Simulation summary

| crystal | space group | case | method | remark | result |
|---|---|---|---|---|---|
| anatase (titanium dioxide) | - | chromium-for-titanium substitution, total magnetic moment 1 μB for q = +3 and 2 μB for q = +2 | r2SCAN meta-GGA | the same atoms are lower as another defect; the spin is unsure; a lower electronic state was found; the carrier changes its orbital on the way; the host also self-traps holes; such barriers missed their lab check, and real ones can be far lower | height of the crossing point above the initial-state minimum in the configuration coordinate diagram, hole capture at q = +2 0.03 eV; Eb (Marcus), hole capture, q = +2 0.04 eV |
| wurtzite aluminum nitride | P63mc | magnesium–hydrogen defect pair (Mg_Al–H_i), spin magnetic moments of 0 and 1 μB in charge states 0 and -1, respectively, metastable in charge state -1 | DD-r2SCAN | one charge is never the lowest (negative U); one vibration describes it poorly; such barriers missed their lab check, and real ones can be far lower | electron capture barrier Eb (classical, CCD, initial charge state q = 0) 0.31 eV |